| Crystal | Case | Theory | Remark | ¹⁷O quadrupole coupling constant (C_Q) [MHz] |
|---|---|---|---|---|
| amorphous oxide with a metal composition of In:Ga:Zn = 1:1:2 | O atom (bonded to 1 In and 2 Zn; 3.04 Å from the defect) at an O vacancy holding two H (charge 0; as two H on metals; the missing O was bonded to 1 In, 1 Ga and 2 Zn; nearest metals In at 2.1 Å, Zn at 2.1 Å, Zn at 2.1 Å, Ga at 2.5 Å and Zn at 3.4 Å) | LAK on r2SCAN geometries | such values missed their lab check; a learned potential made the glass | 3.81 |